Computed values

Q: What does transition-state theory on HSE06-D3(BJ)//r2SCAN+rVV10 give for the reaction O-H* + MoO2Cl2 → O-MoO2Cl* + HCl at a full inhibitor layer of (dimethylamino)dimethyl(3,3,3-trifluoropropyl)silane (bound by SiMe2(C2H4CF3)(NMe2) + H* → SiC5H10F3* + C2H7N; 2.1 per nm²), less one molecule per cell, on a-SiO2 with an OH site density of 4.1 sites/nm² (in-plane cell area 1.45 nm², pressure of the gas 10 Pa) (remark: not checked against measurements; one patch of a glass that a learned potential made; the slab has a lower form; with estimated vibrations)?
A: The Arrhenius activation energy for reaction from the adsorbed state (400 °C) is 0.92 eV, the decadic logarithm of the rate coefficient in s⁻¹ for reaction out of the adsorbed state at 400 °C is 6.4, the log k_b (base 10, backward reaction, s⁻¹) at 400 °C is 11.6 and the log10 of the reactive uptake coefficient at 400 °C is -6.0.

Q: What does HSE06-D3(BJ)//r2SCAN+rVV10 give for HfCl4 adsorbed on a full inhibitor layer of pinacolborane (bound by HBpin + H* → BC6H12O2* + H2; 1.7 per nm²), less one molecule per cell, on NH2/NH-terminated amorphous Si3N4 (4.3 NH2/nm², 4.3 NH/nm²) (in-plane cell area 1.16 nm²) (remark: not checked against measurements; one patch of a glass that a learned potential made; the slab has a lower form)?
A: The energy change on adsorption of the intact molecule (negative if bound) is -2.31 eV.